{"formula": "monoclinic ZrO2(010) between TiN(001) electrodes with 5.5 more O per nm²", "case": "N atom (bonded to 4 Ti at 1.94 to 2.29 Å and 1 La at 2.40 Å; bonded to the added La; 0.3 Å into the electrode from the electrode's outer plane) at La on Ti's site (0.6 Å outside the electrode's outer plane) in a stack", "xc": "r2SCAN ΔSCF", "remark": "atoms' shifts narrowly missed their lab check; one small model of the interface", "EB(N 1s, with defect) − EB(N 1s, same atom without defect) [eV]": -0.44}
{"formula": "a Si dangling bond (backed by two Si and one O) near the interface of La-doped HfO2/SiO2 on Si(001)", "case": "0.5 Å into the Si from interface 1, the upper (001) face of Si against SiO2, total charge 0, reaction: Si-H → bare Si + H in a nearby bond", "xc": "r2SCAN meta-GGA", "remark": "one path at one site in one model; only H's modes are counted; the same calculation in HSE06 missed its lab check", "ΔE_ZPE‡ (forward, H) [eV]": -0.056, "ZPE correction to the forward barrier (D) [eV]": -0.039, "ΔZPE of the reverse barrier with hydrogen [eV]": -0.054, "zero-point correction to the reverse barrier with deuterium [eV]": -0.038, "ΔE_ZPE (reaction, H) [eV]": -0.001, "zero-point energy correction to the reaction energy, with deuterium [eV]": -0.001}